DFT results

| crystal | case | method | remark | shortest bond length Cu-Cu [Å] | longest bond length Cu-Cu [Å] | bond length Cu-C (to the adsorbate) [Å] |
|---|---|---|---|---|---|---|
| clean Cu(111) surface | surface Cu atom (bonded to 9 Cu, and to C of the adsorbate; level with the adsorbate-free surface's top heavy atom) beside intact adsorbed dicobalt hexacarbonyl tert-butylacetylene, θ = 0.67 nm⁻² | r²SCAN+rVV10 | partly dissociated, with a bond stretched by over 18% | 2.48 | 2.59 | 2.19 |